With unimolecular rate theory on ωB97M-V//PBE0-D3(BJ), we obtain for gaseous Ru(chd)(CO)3 (10 Pa in 100 Pa of N2, chd: 1,3-cyclohexadiene) (remark: this method missed its lab check on main-group rates; faster routes may be missing) a log10 of an upper bound on the total one-step unimolecular decomposition rate in s⁻¹ (100 °C) of -3.8, a log10 of an upper bound on the total one-step unimolecular decomposition rate in s⁻¹ (200 °C) of 0.9, a log10 of an upper bound on the total one-step unimolecular decomposition rate in s⁻¹ (300 °C) of 4.0, a log10 of an upper bound on the total one-step unimolecular decomposition rate in s⁻¹ (400 °C) of 5.7 and a temperature at which an upper bound on the total one-step unimolecular decomposition rate reaches 0.01 s⁻¹ of 130 °C.
With r²SCAN+rVV10//rev-vdW-DF2, we obtain for PF* on Co/Si-terminated CoSi(100) (remark: the same calculation in rev-vdW-DF2 missed its lab check; the slab's lower magnetic state isn't used) a formation energy (against HF(g), PH3(g) and H2(g)) of -1.07 eV.
With r²SCAN+rVV10 with HSE06 band edges + a hydrogenic model with r²SCAN's band mass, we obtain for substitutional Mg on the In site (MgIn) in zinc-blende AsIn (F$\bar{4}$3m) (dopant-favourable growth limit, (Δμ_Mg, Δμ_In) = (-1.26, -0.66) eV with respect to the elements) (remark: not checked against measurements) a formation energy with Fermi level at valence band top (charge 0) of 0.84 eV.
With scalar-relativistic PBE0, we obtain for the isolated neutral Si–Pb diatomic system (lowest-lying state found, measured from the free-atom dissociation limit) (remark: not checked against measurements; lacks spin-orbit coupling, which matters here) an interaction energy (1.6 Å apart) of 9.681 eV, an interaction energy (1.8 Å apart) of 2.811 eV, an interaction energy (2 Å apart) of -0.340 eV and an interaction energy (2.2 Å apart) of -1.904 eV.
Calculations on Sr/Mo co-substituted Pca2₁ ZrO$_2$ (Sr on 6.25% of cation sites, Mo on 6.25% of cation sites) (relaxed lattice parameters and positions (zero stress), one Zr$_{28}$Sr$_2$Mo$_2$O$_{64}$ SQS, no configurational averaging) with r²SCAN+rVV10 yield an effective coordination number of O of 3.2 and a mean bond length of O of 2.123 Å.
Calculations on the isolated neutral B–Ir diatomic system (lowest-energy state found, separate α and β spatial orbitals) with scalar-relativistic ωB97M-V (remark: unlike r2SCAN's) yield a net number of unpaired spins (1.5 Å apart) of 0.00.
Calculations on the formation of SiHI$_2$* and H* from SiH$_2$I$_2$* on the Ni/Si-terminated NiSi(111) slab at an initial coverage of 2.6 Si* per nm² (supercell area of 1.16 nm²) with harmonic transition-state theory on RPBE//rev-vdW-DF2 (remark: DFT didn't follow the whole path) yield a log10 of the backward rate constant in s⁻¹ (300 °C, per site at unit coverages) of 0.4 and a log10 of the reaction probability per collision from the gas (300 °C) of -11.8.
With DFT-HSE06, we obtain for O vacancy near the amorphous Al$_2$O$_3$/amorphous InGa$_3$Zn$_2$O$_8$ interface (3.2 Å from interface 1 in a-Al$_2$O$_3$, coordinated by 4 Al) (remark: one site in one model; one charge is only metastable; a lower structure may be missing; this method missed its lab check) a transition level above valence band of amorphous Al2O3 (+2/0) of 3.77 eV and a transition level below conduction band of amorphous Al2O3 (+2/0) of 1.67 eV.
With r²SCAN+rVV10, we obtain for the Cu_5 cluster on H-terminated 4H-SiC(0001) (one H per top-layer Si atom) (minimum-energy surface-parallel geometry) (remark: the flat form isn't level) a shortest Cu-Cu distance within the cluster of 2.32 Å, a shortest distance to a surface H atom of 1.58 Å, a net Bader charge on the cluster of 0.09 e, a net Hirshfeld spin moment on the cluster of 0.7 μB and an adhesion energy against the free cluster frozen in this shape (positive if bound) of 1.66 eV.
With HSE06 ΔSCF on r²SCAN geometries, we obtain for a metal with a share of the trapped electrons at interstitial H (charge -1; with two electrons trapped on metals) in amorphous In-Ga-Zn oxide (In:Ga:Zn = 5:1:3) (remark: not checked against measurements; a learned potential made the glass; without the cell's charged background, about 0.2 eV higher per unit of positive charge; most sites may ionize in a larger cell; some sites aren't minima in HSE06; most sites include a lasting rearrangement of the glass; most sites are probably less stable than at charge +1) a core-level In 3d binding-energy shift (relative to its element's mean in the defect-free film, mean over 21 sites where that is In) of -0.44 eV, a core-level In 3d binding-energy shift (relative to its element's mean in the defect-free film, lowest of 21 sites where that is In) of -0.95 eV, a core-level In 3d binding-energy shift (relative to its element's mean in the defect-free film, highest of 21 sites where that is In) of 0.03 eV, a core-level In 3d binding-energy shift (relative to its element's mean in the defect-free film, mean over the 4 sites where it's bonded to 3 O) of -0.41 eV, a core-level In 3d binding-energy shift (relative to its element's mean in the defect-free film, mean over the 12 sites where it's bonded to 4 O) of -0.46 eV and a core-level In 3d binding-energy shift (relative to its element's mean in the defect-free film, mean over the 5 sites where it's bonded to 5 O) of -0.40 eV.
Calculations on a Zn atom (neighbours O at 1.88, 1.90 and 2.01 Å; nearest metal Zn at 2.91 Å; 1.97 Å from the defect) at an O vacancy (charge +1; the missing O was bonded to 1 Ga and 2 Zn; nearest metals Ga at 1.8 Å, Zn at 1.9 Å, Zn at 2.0 Å, Zn at 3.2 Å and Ga at 3.2 Å) in amorphous Ga-Zn oxide (Ga:Zn = 1:5) with HSE06 on r²SCAN geometries (remark: not checked against measurements; a learned potential made the glass; the isotropic part lacks core polarization; this form is never the stable one in HSE06) yield an isotropic ⁶⁷Zn hyperfine coupling of 50.6 MHz, a principal ⁶⁷Zn hyperfine value (smallest in size) of 43.3 MHz, a principal ⁶⁷Zn hyperfine value (middle in size) of 46.9 MHz and a principal ⁶⁷Zn hyperfine value (largest in size) of 61.6 MHz.
With rev-vdW-DF2, we obtain for W in place of one Mo atom 2.3 Å below the Mo/Si-terminated tetragonal MoSi2(110) surface (remark: this method missed its lab check on pure metals) a substitution energy (W taken from solid W, Mo returned to solid Mo) of 0.46 eV and a segregation energy (from the like site 4.6 Å deep, negative if this site is favored) of 0.02 eV.
With DFT-r2SCAN, we obtain for an O atom (bonded to 3 In and 1 Ga; 3.33 Å from the defect) at an O vacancy (charge 0; the missing O was bonded to 3 In; nearest metals In at 1.8 Å, In at 2.3 Å, In at 2.3 Å, Ga at 3.6 Å and Zn at 3.6 Å) in low-density a-InGaZnO$_4$ (ρ = 5.53 g/cm³) (remark: not checked against measurements; a learned potential made the glass; with the core hole its sign may differ) an initial-state O 1s binding-energy shift (relative to its element's mean in the defect-free film) of 0.56 eV and an initial-state O 1s binding-energy shift (relative to the same atom without the defect) of -0.23 eV.
With ωB97M-V//r²SCAN+rVV10, we obtain for trimethyl indium adsorbed on the bare (10$\bar{1}$0) facet of AlN (coverage 1.08 per nm², reacted: split into InCH3 (on N) and 2 × CH3 (on Al), 2 In-C bonds opened) (remark: not checked against measurements; other products may be lower) a reactive adsorption energy from the gas (negative if exothermic) of -2.98 eV.
Calculations on atomic nitrogen adsorbed as a layer on Ru(0001) (supercell area of 1.02 nm²) with RPBE//rev-vdW-DF2 yield a mean formation energy per adsorbate (13.8 per nm², against N2(g)) of 0.43 eV and a mean formation energy per adsorbate (15.7 per nm², against N2(g)) of 0.66 eV.
Calculations on the reaction O-H* + Hf(NO3)4 → O-Hf(NO3)3* + HNO3 at a full inhibitor layer of acetic acid (bound by AcOH + OH* → C2H3O2* + H2O; 3.4 per nm²), less one molecule per cell, on amorphous SiO2 with 4.1 OH per nm² (1.45 nm² cell) with ωB97M-V//r²SCAN+rVV10 (remark: not checked against measurements; one patch of a glass that a learned potential made; the slab has a lower form) yield a transition-state energy (relative to the separated reactants) of -0.59 eV, an activation barrier (from the adsorbed state) of 0.91 eV, a shift of the transition-state energy by the inhibitor (inhibited less uninhibited surface, each at its best site) of -0.03 eV, a reaction energy (from the separated reactants to the adsorbed products) of -0.67 eV and a reaction energy (from the separated reactants to the separated products) of -0.06 eV.
With a mean-field microkinetic model on optB88-vdW//rev-vdW-DF2 (worse than guessing on published processes), we obtain for thermal ALD of Ni2Si on Ni-terminated δ-Ni2Si(100) (axes b < a < c) from Ni(dmap)2, then SiH4 (doses: 10 Pa for 2 s then 100 Pa for 10 s, with 5 s purges, dmap: 1-dimethylamino-2-propoxide) (remark: this model missed its lab check; growth from the precursor alone may be false; the model has no sink for the precursor's carbon, so any that stays limits growth; saturation is unsure, as dense layers rebuild the surface; no growth of Ni2Si, with solid SiO2 favoured; that may be false, as this functional puts deposition too far uphill; not yet steady) a net Ni growth per cycle (200 °C) of 0.013 atoms/nm² and a net Si growth per cycle (200 °C) of 0.026 atoms/nm².
Calculations on the reaction Al(CH3)(Cp)* → Al(CH3)* + (Cp)* on Al/Sc-terminated Al3Sc(111) with optB88-vdW//rev-vdW-DF2 (remark: this method puts whole depositions too far uphill) yield a reaction energy (each species adsorbed separately) of -0.87 eV.
Calculations on the reaction Rh(acac)(CO)2* → Rh(CO)2* + acac* on Rh(111) precovered with 23.5 B per nm² (1.57 nm² cell, acac: acetylacetonate) with harmonic transition-state theory on RPBE//rev-vdW-DF2 (remark: the surface itself rearranges; the layer has a lower arrangement that the search missed; the saddle has no imaginary mode on a rigid slab; the search may have missed a lower arrangement of the layer; may be too fast, as any rise to the separated fragments isn't counted) yield a log10 of the forward rate constant in s⁻¹ (200 °C) of -6.9, a log10 of the forward rate constant in s⁻¹ (300 °C) of -3.4 and a log10 of the forward rate constant in s⁻¹ (400 °C) of -1.0.
With DFT-r2SCAN, we obtain for Al on Sc's site paired with one Sc vacancy in Al2Sc (Fd-3m) (remark: not checked against measurements) a binding energy (positive if they attract) (Sc vacancy and Al on Sc's site) of -0.07 eV.
Calculations on the gas-phase oxidative addition Ru(chd)(CO)2 + H2 → RuH2(chd)(CO)2 (chd: 1,3-cyclohexadiene) with ωB97X-D3(BJ) (remark: a species has a lower, rearranged form; the path may end in a higher isomer of the product) yield a reaction entropy at 298 K and 1 bar of -118.0 J/(mol K) and a zero-point contribution to the reaction enthalpy of 14.8 kJ/mol.
With HSE06-D3(BJ)//r²SCAN+rVV10, we obtain for the reaction SiCl2(g) + Cl* → SiCl3* (insertion in a surface bond) at a surface Ge atom on Cl-terminated Ge(111) (1.25 nm² supercell) (remark: not checked against measurements) an adsorption energy before reaction (negative if bound) of -0.35 eV and a reaction energy (from the separated reactants to the product) of -1.73 eV.
Calculations on gaseous dmap (name: 1-dimethylamino-2-propoxyl radical) with ωB97M-V//ωB97X-D3(BJ) yield a change in the cation's energy on relaxing from the neutral's geometry (the cation is rearranged) of -3.46 eV and a change in the anion's energy on relaxing from the neutral's geometry of -0.20 eV.
Calculations on the reaction Si-N + NH3 → Si-NH2 + H-N of one molecule with one Si-N bond in amorphous SiOCN with 11% H (modelled as Si40O40N18C10H14) (at one 1.75 Å bond picked for a low transition state and for a low product, with the attacked Si bonded to 2 O and 2 N, and the leaving N to 3 Si at angles of 125° and 126° to the bond) with PBE0-D3(BJ) on r²SCAN+rVV10 geometries (remark: barely checked against measurements; the glass is a bond-switching model; probably about 0.2 eV too low, to judge by coupled cluster on molecules) yield a transition-state energy (relative to the free gas and the empty glass) of 0.46 eV and an activation barrier (from the molecule's lowest state beside the bond) of 1.12 eV.